DFT results

With r2SCAN, we obtain for CaMg5Ag2 (Immm) an electronic density of states at the Fermi level N(EF) of 0.44 per eV per atom.
Calculations on Ti5Ni2Ge (I4/mcm) with r2SCAN yield an electronic density of states at the Fermi level N(EF) of 0.95 per eV per atom.
Calculations on FePtSe4 (C2/m) with r2SCAN+rVV10 yield a modulus of the Fe atomic spin moment with SO coupling of 2.11 Bohr magnetons.
Calculations on ordered Hf0.5Ti0.5Ir (Cmcm) with r2SCAN yield a theoretical band gap in the presence of spin-orbit coupling of 0.00 eV.